First-principles data

CH3CH2CH* on Rh(100) was studied in rev-vdW-DF2 (remark: this method missed its lab check), where its formation energy (against CH4(g) and H2(g)) equals 1.54 eV.